DFT results

Within r2SCAN + SOC, HfPtSr₂O₆ [C2/m] is found to have a valence-band spin splitting of 0.00 meV, a valence-band spin-splitting coefficient α of 0.00 eV Å, a spin splitting of the conduction band of 0.00 meV and a CB spin-splitting coefficient α of 0.00 eV Å. SnP4O12 [C2/c] was studied in r2SCAN + SOC, where its valence-band spin splitting equals 0.00 meV, its valence-band spin-splitting coefficient α equals 0.00 eV Å, its spin splitting of the conduction band equals 0.00 meV and its CB spin-splitting coefficient α equals 0.00 eV Å. Within r2SCAN + SOC, HfO2 [Pbca] is found to have a valence-band spin splitting of 0.00 meV, a valence-band spin-splitting coefficient α of 0.00 eV Å, a spin splitting of the conduction band of 0.00 meV and a CB spin-splitting coefficient α of 0.00 eV Å. C₂₄H₃₀B₂N₂O₂ [P1̄] was studied in r2SCAN + SOC, where its valence-band spin splitting equals 0.00 meV, its valence-band spin-splitting coefficient α equals 0.00 eV Å, its spin splitting of the conduction band equals 0.00 meV and its CB spin-splitting coefficient α equals 0.00 eV Å. Ag2CdSnTe3S [Cm] was studied in r2SCAN + SOC, where its valence-band spin splitting equals 89 meV, its valence-band spin-splitting coefficient α equals 2.1 eV Å, its spin splitting of the conduction band equals 67 meV and its CB spin-splitting coefficient α equals 2.0 eV Å. BiLa₃S₆ [Cmc2₁] was studied in r2SCAN + SOC, where its valence-band spin splitting equals 0.00 meV, its valence-band spin-splitting coefficient α equals 0.05 eV Å, its spin splitting of the conduction band equals 44 meV and its CB spin-splitting coefficient α equals 0.29 eV Å. Within r2SCAN + SOC, KNaMg2P2 [P4mm] is found to have a valence-band spin splitting of 0.00 meV and a spin splitting of the conduction band of 0.00 meV. AsN2H6 [P-1] was studied in r2SCAN + SOC, where its valence-band spin splitting equals 0.00 meV, its valence-band spin-splitting coefficient α equals 0.00 eV Å, its spin splitting of the conduction band equals 0.00 meV and its CB spin-splitting coefficient α equals 0.00 eV Å. GaBiSr₂Te₅ [Cmc2₁] was studied in r2SCAN + SOC, where its valence-band spin splitting equals 77 meV, its spin splitting of the conduction band equals 15 meV and its CB spin-splitting coefficient α equals 0.75 eV Å. Within r2SCAN + SOC, TlAsO₃ [P3̄1c] is found to have a valence-band spin splitting of 0.00 meV, a valence-band spin-splitting coefficient α of 0.00 eV Å, a spin splitting of the conduction band of 0.00 meV and a CB spin-splitting coefficient α of 0.00 eV Å. Ag2ZnSnCl6 [R3] was studied in r2SCAN + SOC, where its valence-band spin splitting equals 0.00 meV, its valence-band spin-splitting coefficient α equals 0.07 eV Å and its spin splitting of the conduction band equals 1 meV. YSr₂NaF₈ [I4̄m2] was studied in r2SCAN + SOC, where its valence-band spin splitting equals 0.00 meV and its spin splitting of the conduction band equals 0.00 meV. Within r2SCAN + SOC, PdRb₂Te₃O₁₂ [R3̄m] is found to have a valence-band spin splitting of 0.00 meV, a valence-band spin-splitting coefficient α of 0.00 eV Å, a spin splitting of the conduction band of 0.00 meV and a CB spin-splitting coefficient α of 0.00 eV Å. Within r2SCAN + SOC, HfCu₂SeS₂ [C2/m] is found to have a valence-band spin splitting of 0.00 meV, a valence-band spin-splitting coefficient α of 0.00 eV Å, a spin splitting of the conduction band of 0.00 meV and a CB spin-splitting coefficient α of 0.00 eV Å. Within r2SCAN + SOC, NbBa₃LiO₆ [R3̄c] is found to have a valence-band spin splitting of 0.00 meV, a valence-band spin-splitting coefficient α of 0.00 eV Å, a spin splitting of the conduction band of 0.00 meV and a CB spin-splitting coefficient α of 0.00 eV Å. NbRb₂F₇ [C2/c] was studied in r2SCAN + SOC, where its valence-band spin splitting equals 0.00 meV, its valence-band spin-splitting coefficient α equals 0.00 eV Å, its spin splitting of the conduction band equals 0.00 meV and its CB spin-splitting coefficient α equals 0.00 eV Å.